Simulation summary

Pt (space group Fm-3m), free-standing 1.13 nm thick (111) film, 5 atomic layers, with 7.5 N atoms/nm² adsorbed in an ordered layer on the top face
functional: r²SCAN on rescaled PBEsol geometries
N(EF) per atom of the conductor: 1.64 states/(eV atom)

gaseous Co(EtCp)(OH), name: (ethylcyclopentadienyl)(hydroxo)cobalt
functional: binary-encounter-Bethe (BEB) theory on G0W0 levels//ωB97X-D3(BJ)
remark: not checked against measurements
electron-impact total ionization cross section (TICS) at 10 eV: 0.389 Å²
electron-impact total ionization cross section (TICS) at 12 eV: 1.22 Å²
electron-impact total ionization cross section (TICS) at 15 eV: 3.34 Å²
electron-impact total ionization cross section (TICS) at 20 eV: 7.82 Å²
electron-impact total ionization cross section (TICS) at 30 eV: 14.7 Å²
electron-impact total ionization cross section (TICS) at 50 eV: 20.8 Å²